Computed values

crystal & case & method & remark & stable net charge throughout the forbidden gap of the 4H polytype of SiC [e] \\
\hline
silicon dangling bond (three carbon neighbors) with added hydrogen near the interface between SiO$_2$ and the polar faces of 4H-SiC (model 3) & d = 0.7 Å into 4H-SiC, interface 1: SiO$_2$/Si-face 4H-SiC(0001) & HISS & one site in one model; shallow levels aren't counted; a lower structure may be missing & 0.00 \\